First-principles data

We ran harmonic transition-state theory on RPBE//rev-vdW-DF2 on the reaction Ru(C2H5)(CO)2* → Ru(CO)2* + C2H5* on Ru(0001) and found that its log10 of the forward rate coefficient in s⁻¹ at 200 °C is 3.3, its log10 of the forward rate coefficient in s⁻¹ at 300 °C is 5.1, its log10 of the forward rate coefficient in s⁻¹ at 400 °C is 6.4 and its 300 °C reverse rate constant per site at unit coverages, log10(k/s⁻¹) is 9.9.
When the CH3CH2C(O)CHCHCHCHCH + O → CH3CH2C(O)CHCHCCHCH + OH reaction with all species adsorbed on Mo(110) is calculated with harmonic transition-state theory on RPBE//rev-vdW-DF2, the log10 of the forward rate constant in s⁻¹ at 200 °C, per site at unit coverages is -2.4, the log10 of the forward rate constant in s⁻¹ at 300 °C, per site at unit coverages is 0.3, the log10 of the forward rate constant in s⁻¹ at 400 °C, per site at unit coverages is 2.2 and the 300 °C reverse rate constant per site at unit coverages, log10(k/s⁻¹) is 6.5.